Calculated properties

When WCrO6 (Cmm2) is calculated with DFT-PBE (remark: doubtful), the conduction-band effective mass is 1.02 m_e.

When cubic Si7Ge (P-43m) (+2.4% biaxial strain in the (001) plane, other dimensions held) is calculated with DFT-PBEsol (remark: doubtful: the gap is so narrow that the bands may be inverted), the conduction-band effective mass is 0.30 m_e.

We ran DFT-PBE on BiIn2GaSe6 (R3) and found that its conduction-band effective mass is 0.24 m_e.

When tetragonal Mg3F2Br4 (I4/mmm) is calculated with GLLB-SC, the conduction-band effective mass is 0.44 m_e.

When cubic cesium thallium trichloride (Fm-3m) (+2% uniaxial strain along [111], other dimensions held) is calculated with DFT-r2SCAN, the conduction-band effective mass is 0.31 m_e.

When a sheet of BiSb3Te6 is calculated with PBEsol+D3(BJ), the conduction-band effective mass is 0.09 m_e.

When trigonal InGa3Te4 (P3m1) is calculated with PBE+D3 (remark: doubtful: the gap is so narrow that the bands may be inverted), the conduction-band effective mass is 0.35 m_e.

When Al6Sb5Bi (P-4m2) is calculated with DFT-PBEsol, the conduction-band effective mass is 0.06 m_e.

We ran PBE+D3(BJ) on orthorhombic NaBBr4 (Cmcm) and found that its conduction-band effective mass is 0.40 m_e.

We ran DFT (LDA) on trigonal InGa7P8 (P3m1) (+1% biaxial strain in the (0001) plane) and found that its conduction-band effective mass is 0.17 m_e.

When a freestanding sheet of gallium(II) sulfide (on the lattice of GaSe) is calculated with r2SCAN+D3(BJ), the conduction-band effective mass is 0.20 m_e.

When monoclinic MgZn2O3 (Cc) (-1.5% uniaxial strain along [001]) is calculated with optB88-vdW, the conduction-band effective mass is 0.25 m_e.

We ran DFT-PBE on monoclinic Al4PSb2As (Pm) and found that its conduction-band effective mass is 0.34 m_e.

When trigonal Mo2Se3Te (P3m1) (+1% uniaxial strain along [11-20], other dimensions held) is calculated with vdW-DF-C09 (remark: doubtful), the conduction-band effective mass is 0.57 m_e.

When tetragonal La3Ge2N3O4 (I-4m2) is calculated with r2SCAN+D3(BJ) (remark: doubtful: the result may have an error that comes from the set-up or the analysis), the conduction-band effective mass is 0.32 m_e.

We ran DFT (LDA) on chalcopyrite ZnSiAs2 (I-42d) and found that its conduction-band effective mass is 0.34 m_e.

We ran mBJ on monoclinic MgCdZn2O4 (Pm) and found that its conduction-band effective mass is 0.36 m_e.

In experiments on unstrained SiC (phase not stated), the electron mass is 0.6 m_e. We ran r2SCAN+rVV10 on hexagonal silicon carbide (P-6m2) (+1.2% biaxial strain in the (0001) plane) and found that its conduction-band effective mass is 0.41 m_e.

We ran DFT-r2SCAN on rhombohedral Mg2ZrGeO6 (R3) and found that its conduction-band effective mass is 0.81 m_e.

When monoclinic InGaAlAs3 (Cm) (+1% uniaxial strain along [001]) is calculated with DFT-PBEsol, the conduction-band effective mass is 0.04 m_e.

We ran DFT-PBE on monoclinic MgZnW2O8 (P2) (-2.4% uniaxial strain along [001]) and found that its conduction-band effective mass is 1.48 m_e.

We ran r2SCAN+rVV10 on cubic zirconium dioxide and found that its conduction-band effective mass is 0.84 m_e.

When monoclinic Mg3N2O8 (P21/c) (+1% uniaxial strain along [001]) is calculated with DFT-PBE, the conduction-band effective mass is 0.51 m_e.

When monoclinic Ga3Al3Sb3Bi2As (Cm) is calculated with DFT (LDA), the conduction-band effective mass is 0.02 m_e.

We ran DFT-PBEsol on MgZn3O4 (Cc) (-3% biaxial strain in the (001) plane) and found that its conduction-band effective mass is 0.21 m_e.

When cubic KBiTi2O6 (Fm-3m) (at 8 GPa) is calculated with GLLB-SC, the conduction-band effective mass is 0.37 m_e.

We ran WC on rhombohedral Sc3InN4 (R-3m) (+2.4% uniaxial strain along [0001], other dimensions held) and found that its conduction-band effective mass is 0.40 m_e.

We ran WC on Cu2AlGaO4 (P-3m1) (-3% biaxial strain in the (0001) plane) and found that its conduction-band effective mass is 0.52 m_e.

When monoclinic LuScAl2O6 (P21/c) is calculated with DFT-PBE, the conduction-band effective mass is 0.43 m_e.

We ran RPBE on orthorhombic zirconium disulfide (Pca21) (-1.5% uniaxial strain along [100]) and found that its conduction-band effective mass is 0.95 m_e.

We ran DFT-PBEsol on trigonal BeZnTe2 (P3m1) and found that its conduction-band effective mass is 0.34 m_e.

When a freestanding sheet of WSSe (+1.6% biaxial strain in its plane) is calculated with DFT-PBE, the conduction-band effective mass is 0.31 m_e.